Simulation summary

With the study of a defect (r²SCAN, against HSE06's band edges), we obtain for a H interstitial defect (H_i) in PbCdSb2P12 [Pnma, no. 62] a defect formation energy E_f (EF at midgap, most favorable chemical potentials) of 1.35 eV and a formation energy of interstitial H⁺ with the Fermi level at the valence band maximum of 1.12 eV.
With the study of a defect (r²SCAN, against HSE06's band edges, with one trapped carrier's self-interaction removed), we obtain for a H interstitial defect (H_i) in Ca3Sb2 [Pnma, no. 62] a defect formation energy E_f (EF at midgap, most favorable chemical potentials) of 0.48 eV.
Calculations on Bi on Pb's site in Pb3I4Br2 [R-3m] with the study of a defect (r²SCAN+rVV10, against HSE06's band edges) yield a defect formation energy E_f (EF at midgap, most favorable chemical potentials) of 0.84 eV.
Calculations on a H interstitial defect (H_i) in CuLaSe2 [P2_1/c, no. 14] with the study of a defect (r²SCAN, against HSE06's band edges) yield a defect formation energy E_f (EF at midgap, most favorable chemical potentials) of 1.54 eV and a formation energy of interstitial H⁺ with the Fermi level at the valence band maximum (H2 gas reference) of 0.97 eV.
Calculations on a H interstitial defect (H_i) in RhAgCs2Cl6 [Fm-3m, no. 225] with the study of a defect (r²SCAN+rVV10, against HSE06's band edges) yield a defect formation energy E_f (EF at midgap, most favorable chemical potentials) of 1.10 eV and a formation energy of interstitial H⁺ with the Fermi level at the valence band maximum of -0.04 eV.
Calculations on interstitial H in Rb2PdAs2 [Cmcm] with the study of a defect (r²SCAN+rVV10, against HSE06's band edges) yield a defect formation energy E_f (EF at midgap, most favorable chemical potentials) of 1.40 eV.
With the study of a defect (r²SCAN, against HSE06's band edges), we obtain for a H interstitial defect (H_i) in SnHfGeO6 [P312, no. 149] a defect formation energy E_f (EF at midgap, most favorable chemical potentials) of 0.15 eV and a formation energy of interstitial H⁺ with the Fermi level at the valence band maximum (H2 gas reference) of -2.55 eV.
Calculations on S-site P (P_S) in AlInS3 [Cc, no. 9] with the study of a defect (r²SCAN, against HSE06's band edges) yield a defect formation energy E_f (EF at midgap, most favorable chemical potentials) of 0.97 eV, a defect emission peak energy of 1.29 eV and a classical carrier capture barrier ΔEb of 0.68 eV.
With the study of a defect (r²SCAN+rVV10, against HSE06's band edges), we obtain for a H interstitial defect (H_i) in Al2BeS4 [Fd-3m, no. 227] a defect formation energy E_f (EF at midgap, most favorable chemical potentials) of 1.77 eV.
Calculations on a H interstitial defect (H_i) in InLi3O3 [R-3, no. 148] with the study of a defect (r²SCAN, against HSE06's band edges) yield a defect formation energy E_f (EF at midgap, most favorable chemical potentials) of -0.19 eV.
With the study of a defect (r²SCAN, against HSE06's band edges, with one trapped carrier's self-interaction removed), we obtain for Na-site Ca (Ca_Na) in ZnNa2F4 [Pbca, no. 61] a defect formation energy E_f (EF at midgap, most favorable chemical potentials) of -0.29 eV.
Calculations on a H interstitial defect (H_i) in layered Cs3Sb2I9 with the study of a defect (r²SCAN+rVV10, against HSE06's band edges) yield a defect formation energy E_f (EF at midgap, most favorable chemical potentials) of 1.92 eV.
With the study of a defect (r²SCAN, against HSE06's band edges, with one trapped carrier's self-interaction removed), we obtain for Ca-site Na (Na_Ca) in Ca4S3F2 [R-3m, no. 166] a defect formation energy E_f (EF at midgap, most favorable chemical potentials) of -0.46 eV.
Calculations on interstitial H in AcCuS2 [P21/c] with the study of a defect (r²SCAN, against HSE06's band edges) yield a defect formation energy E_f (EF at midgap, most favorable chemical potentials) of 0.97 eV and a formation energy of interstitial H⁺ with the Fermi level at the valence band maximum (H2 gas reference) of 0.28 eV.
Calculations on interstitial H in LiCuO2 [C2/m] with the study of a defect (r²SCAN, against HSE06's band edges, with one trapped carrier's self-interaction removed) yield a defect formation energy E_f (EF at midgap, most favorable chemical potentials) of 0.52 eV.
With the study of a defect (r²SCAN+rVV10, against HSE06's band edges, with one trapped carrier's self-interaction removed), we obtain for S-site P (P_S) in BeZnS2 [R3m, no. 160] a defect formation energy E_f (EF at midgap, most favorable chemical potentials) of 0.42 eV.
Calculations on interstitial H in NaAlPo2 [I4/mcm] with the study of a defect (r²SCAN+rVV10, against HSE06's band edges) yield a defect formation energy E_f (EF at midgap, most favorable chemical potentials) of 1.90 eV.
Calculations on interstitial H in NaAsSe2 [Cc] with the study of a defect (r²SCAN+rVV10, against HSE06's band edges) yield a defect formation energy E_f (EF at midgap, most favorable chemical potentials) of 1.23 eV.
With the study of a defect (r²SCAN, against HSE06's band edges, with one trapped carrier's self-interaction removed), we obtain for Ca-site Na (Na_Ca) in Ca3S2F2 [R-3m, no. 166] a defect formation energy E_f (EF at midgap, most favorable chemical potentials) of -0.55 eV.
With the study of a defect (r²SCAN, against HSE06's band edges), we obtain for Zr on Ta's site in Hg2Ta2O7 [Fd-3m] a defect formation energy E_f (EF at midgap, most favorable chemical potentials) of 2.05 eV.
With the study of a defect (r²SCAN+rVV10, against HSE06's band edges), we obtain for As on Se's site in K4SnSe4 [Pnma] a defect formation energy E_f (EF at midgap, most favorable chemical potentials) of 1.20 eV.
With the study of a defect (r²SCAN+rVV10, against HSE06's band edges), we obtain for a H interstitial defect (H_i) in K3SbSe4 [R3c, no. 161] a defect formation energy E_f (EF at midgap, most favorable chemical potentials) of 1.43 eV.
With the study of a defect (r²SCAN+rVV10, against HSE06's band edges), we obtain for a H interstitial defect (H_i) in In2BaLiI5 [Cmc2_1, no. 36] a defect formation energy E_f (EF at midgap, most favorable chemical potentials) of 1.69 eV and a formation energy of interstitial H⁺ with the Fermi level at the valence band maximum of 0.43 eV.
With the study of a defect (r²SCAN, against HSE06's band edges), we obtain for a H interstitial defect (H_i) in TiRb4O4 [P-1, no. 2] a defect formation energy E_f (EF at midgap, most favorable chemical potentials) of 0.70 eV.
Calculations on S-site P (P_S) in TaCuS3 [Pnma, no. 62] with the study of a defect (r²SCAN, against HSE06's band edges) yield a defect formation energy E_f (EF at midgap, most favorable chemical potentials) of 1.59 eV.
Calculations on interstitial H in gamma-CsPbI3 [Pnma] with the study of a defect (r²SCAN+rVV10, against HSE06's band edges) yield a defect formation energy E_f (EF at midgap, most favorable chemical potentials) of 2.09 eV.
With the study of a defect (r²SCAN+rVV10, against HSE06's band edges, with one trapped carrier's self-interaction removed), we obtain for B-site Be (Be_B) in BPSe2S2 [P1, no. 1] a defect formation energy E_f (EF at midgap, most favorable chemical potentials) of 0.32 eV.
Calculations on P on S's site in LuInS3 [Cmc21] with the study of a defect (r²SCAN+rVV10, against HSE06's band edges) yield a defect formation energy E_f (EF at midgap, most favorable chemical potentials) of 1.43 eV, a defect emission peak energy of 1.18 eV and a classical carrier capture barrier ΔEb of 0.67 eV.
With the study of a defect (r²SCAN, against HSE06's band edges), we obtain for S-site P (P_S) in InScS3 [I4_1/amd, no. 141] a defect formation energy E_f (EF at midgap, most favorable chemical potentials) of 1.47 eV, a defect emission peak energy of 1.02 eV and a classical carrier capture barrier ΔEb of 0.56 eV.
Calculations on a H interstitial defect (H_i) in LaTlSe2 [R-3m, no. 166] with the study of a defect (r²SCAN+rVV10, against HSE06's band edges) yield a defect formation energy E_f (EF at midgap, most favorable chemical potentials) of 1.16 eV.
Calculations on a H interstitial defect (H_i) in VSbO5 [C2/c, no. 15] with the study of a defect (r²SCAN+rVV10, against HSE06's band edges, with one trapped carrier's self-interaction removed) yield a defect formation energy E_f (EF at midgap, most favorable chemical potentials) of -0.78 eV.
Calculations on N on O's site in RbGaO2 [R-3m] with the study of a defect (r²SCAN, against HSE06's band edges) yield a defect formation energy E_f (EF at midgap, most favorable chemical potentials) of 2.60 eV.